Calculations on the reaction Si-O + H2 → Si-H + H-O of one molecule with one Si-O bond in amorphous ZrSiO$_{4}$ network (one site chosen for a low-lying TS, bond length 1.59 Å, attacked Si neighbors: 4 O, leaving O neighbors: 1 Si + 1 Zr, Si–O–Zr angle: 126°) with r²SCAN+rVV10 (remark: a learned potential made the glass; other bonds change too; the attacked bond doesn't fully break) yield a ZPVE contribution to the reaction energy ΔE$_{r}$ (w.r.t. the gas-phase reactant and guest-free glass) of 0.26 eV.
Calculations on the reaction HCOOH* → HCO* + OH* on Rh(111) precovered with 1.9 (EtCp) per nm² (1.57 nm² cell) with RPBE//rev-vdW-DF2 yield a reverse activation barrier from the separately adsorbed products of 0.13 eV.
Calculations on single V atom on freestanding GaSe monolayer with one Se vacancy in the top Se layer with HSE06+rVV10 on r²SCAN+rVV10 geometries (remark: not checked against measurements; assumes that the spin changes freely; leaving the opening costs more) yield an E$_{b}$ for penetration through the sheet, from the most stable site of 2.81 eV.
Calculations on the process HCl + Ti(OH)$_{3}$(OTiF$_{2}$(OH)) → TiF$_{2}$Cl(OH) + Ti(OH)$_{4}$ in the aqueous phase (in pure water, 1 M undissociated molecules, continuum solvation only) with DLPNO-CCSD(T)/CBS//B3LYP-D4 plus ωB97M-V/SMD solvation (remark: checked against only a few measurements) yield a G(products) − G(reactants) at 25 °C of 4.3 kJ mol⁻¹.